| formula | space group | method | bulk elastic modulus [GPa] | experimental value |
|---|---|---|---|---|
| LaMgRu | C2/m, #12 | r2SCAN | 61 | - |
| Bi3O3S | R-3, #148 | r2SCAN | 30 | - |
| Y6C3Te | P2_1/m, #11 | r2SCAN | 76 | - |
| magnesium metagermanate | P2_1/m, #11 | r2SCAN+rVV10 | 70 | MgGeO3 (ilmenite, R-3): bulk modulus 195 GPa (diamond-anvil powder XRD) |